| compound | symmetry | system | theory | remark | result |
|---|---|---|---|---|---|
| SiGeC2 | P-6m2 | under biaxial strain of -0.75% in the (10-10) plane | HSE | doubtful: it includes the strain energy of another functional's geometry | energy relative to the unstrained cell 0.843 meV/atom |
| W2SSe3 | P2/m | under biaxial strain of +1% in the (001) plane | optB88-vdW | - | energy relative to the unstrained cell 2.902 meV/atom; mean in-plane stress, positive in tension 2.205 GPa |
| BiSbTe3 | - | sheet, +1.5% biaxial strain in its plane | PBE+D3(BJ) | - | energy relative to the unstrained cell 3.167 meV/atom; mean in-plane stress, positive in tension 1.055 N/m |
| Hg2SeS | P-4m2 | -3.6% biaxial (100) strain at constant perpendicular cell length | rSCAN | - | energy relative to the unstrained cell 29.47 meV/atom; mean in-plane stress, positive in tension -4.974 GPa |
| GeBi4Te7 | P-3m1 | applied [1-100]–[0001] shear of +2.25% | GFN1-xTB (tight binding) | - | energy relative to the unstrained cell 1.691 meV/atom; shear stress 0.932 GPa |
| Ba3HfTi2O9 | P4/mmm | +4.5% shear strain between [100] and [001] | PBE+U | - | energy relative to the unstrained cell 9.595 meV/atom; shear stress 4.969 GPa |
| RuCo | R-3m | applied [11-20]–[0001] shear of +3.38% | MACE-MPA-0 (machine-learned potential) | not the ground state | energy relative to the unstrained cell 6.019 meV/atom; shear stress 4.504 GPa |
| CdZnS2 | P-4m2 | [110] axis strained by +2%, remaining dimensions unchanged | PET-OMat-S (machine-learned potential) | - | energy relative to the unstrained cell 2.284 meV/atom; uniaxial stress, positive in tension 1.558 GPa |